Computed values

At the scalar-relativistic ωB97M-V level, an isolated neutral K–Os atom pair (lowest electronic state found, head-on collision, by centre-of-mass energy) (remark: not checked against measurements) shows a r$_{min}$ at 300 eV of 0.844 Å, a r$_{min}$ at 1000 eV of 0.613 Å and a r$_{min}$ at 3000 eV of 0.4339 Å. At the r²SCAN+rVV10 level, one Ne atom in a-SiBCN (8 at.% H, Si$_{28}$B$_{24}$N$_{54}$C$_8$H$_{10}$ supercell) (at one cell's bottleneck, in a ring of 4 Si, 3 B and 7 N atoms, centred 1.85 Å from the nearest atom of the undisturbed glass, closest contact Ne to N 2.25 Å) (remark: the glass is a bond-switching model) shows a length of the jump through the saddle point of 6.1 Å, a max. net displacement of a matrix atom in the diffusion jump of 0.3 Å, a hopping barrier for that one jump from its shallower minimum, using coarser settings of 1.27 eV and a ΔE‡ for that one hop from the deeper to the shallower site (coarser settings) of 1.37 eV. According to PBE0-D3(BJ)/SMD//B3LYP-D4 with 12 explicit outer waters, the aqueous equilibrium [VF6]⁻ + F⁻ ⇌ [VF7]²⁻ (remark: the same calculation in ωB97M-V/SMD missed its lab check; the method's mean absolute error on like measurements is 2.2 log units) has a log10 of the complex formation constant at 25 °C of -16.3. At the ωB97M-V/C-PCM//B3LYP-D4 level, the aqueous cleavage of the Si-O bond of SiF2-O in the ring SiF2O(SiH2O)4 (a cluster model of SiO2) by water (helped by H3PO4) (3 further explicit waters, etchant at 1 mol/L, associative path) (remark: this method missed its lab check; the change with temperature is unreliable) shows a lg(k/s⁻¹) per bond from Eyring theory at 80 °C and c(etchant) = 1 mol/L of 0.5 and a lg(k/s⁻¹) per bond from Eyring theory at 160 °C and c(etchant) = 1 mol/L of 0.6. At the DFT (PBEsol) level, an isolated rhodium atom adsorbed on pristine monoclinic HfO$_2$($\bar{1}$11) (unreacted with the surface) (remark: the same calculation in r2SCAN+rVV10 missed its lab check; rests on an intact structure that is metastable against reacting with the surface) shows an E$_{bind}$ vs. free atom (> 0 if bound) of 3.24 eV. According to DFT (r2SCAN), an O atom (bonded to 1 In and 2 Zn at 1.89 to 2.03 Å) in InGaZnO$_4$ (amorphous, low density, 4.75 g/cm³) (defect-free, quenched sample 8) (remark: such values missed their lab check; a learned potential made the glass) has a C_Q(¹⁷O) of 4.97 MHz and an EFG asymmetry parameter η of 0.29. At the rev-vdW-DF2 level, an adlayer of EtCp on Si-terminated NiSi2(111) (1.15 nm² cell) (remark: not checked against measurements) shows an average formation energy per adsorbed species at 0.9 per square nanometre, relative to CH$_4$ and H$_2$ in the gas phase of 6.19 eV, an average formation energy per adsorbed species at 1.7 per square nanometre, relative to CH$_4$ and H$_2$ in the gas phase of 6.23 eV, an average formation energy per adsorbed species at 2.6 per square nanometre, relative to CH$_4$ and H$_2$ in the gas phase of 6.20 eV, an average formation energy per adsorbed species at 3.5 per square nanometre, relative to CH$_4$ and H$_2$ in the gas phase of 6.37 eV, an average formation energy per adsorbed species at 4.3 per square nanometre, relative to CH$_4$ and H$_2$ in the gas phase of 6.61 eV and an average formation energy per adsorbed species at 5.2 per square nanometre, relative to CH$_4$ and H$_2$ in the gas phase of 7.00 eV. At the RPBE//r²SCAN+rVV10 level, the reaction Hf* + 4 F* + 3 Sn(acac)2(g) → Hf vacancy + HfF(acac)3(g) + 3 SnF(acac)(g) at a top Hf atom (originally bonded to 6 F) on amorphous HfF4 (1.39 nm² cell) (remark: r2SCAN+rVV10 missed its lab check on which materials etch; one site of one small amorphous model) shows an overall reaction energy per removed atom of -0.01 eV. According to r²SCAN+rVV10, the reaction O-H* + Hf(NMe2)4 → O-Hf(NMe2)3* + HNMe2 (Hf(NMe2)4 = tetrakis(dimethylamido)hafnium) at a full inhibitor layer of (dimethylamino)trimethylsilane (bound by SiMe3(NMe2) + H* → SiC3H9* + C2H7N; 2.5 per nm²), less one molecule per cell, on amorphous RuO$_2$ film on Ru(0001) bearing 3.8 OH/nm² (model of the native oxide on Ru) (1.57 nm² cell) (remark: one patch of a glass that a learned potential made) has a Bader charge of the reacting O atom at the transition state of -1.15 e, a Bader charge of the reacting H atom at the transition state of 0.54 e, a Bader charge of the reacting Hf atom at the transition state of 2.55 e and a Bader charge of the reacting N atom at the transition state of -1.19 e. At the PBE0-D3(BJ)/SMD//B3LYP-D4 level, the aqueous cleavage of the Ge-O bond of Ge(OH)2F-OGe(OH)3 (a cluster model of GeO2) by water (3 further explicit waters, in pure water, associative path) (remark: this method missed its lab check) shows a relative Gibbs energy of the pre-reactive complex (25 °C, separated reactants as zero) of -4.9 kJ mol⁻¹, a G(TS1) − G(separated reactants) for Ge–O formation at 25 °C of 13.2 kJ mol⁻¹, a G$_{rel}$ of the 1st intermediate (adduct, T = 25 °C, referenced to separated reactants) of 2.8 kJ mol⁻¹, a relative Gibbs energy of the adduct INT2 (25 °C, separated reactants as zero) of 5.8 kJ mol⁻¹, a Gibbs free energy change at 25 °C from the isolated reactants to the third transition state (transfer of hydrogen) of 4.3 kJ mol⁻¹ and an Int3 adduct free energy vs. free reactants (25 °C) of 11.0 kJ mol⁻¹. At the DFT (PBEsol) level, vacancy-assisted diffusion of substitutional vanadium on Al sites in Al (path: the lowest for long-range travel) shows an activation barrier for hopping of 1.89 eV. At the r²SCAN+rVV10 level, a top In atom (originally bonded to 3 O and 3 F) carrying 3 acac (the surface has 3 F fewer) on F-terminated bixbyite In$_2$O$_3$(111) (3.4 F nm⁻²) (1.78 nm² cell) (remark: a state may be metastable) shows a QTAIM charge of the In atom of 1.97 e, a total ligand charge by Bader partitioning of -2.12 e, a Δz of the In atom (positive outward) of 0.19 Å, a shortest surface bond of the In atom of 2.09 Å and a remaining back-bond count of the In atom to the surface of 3.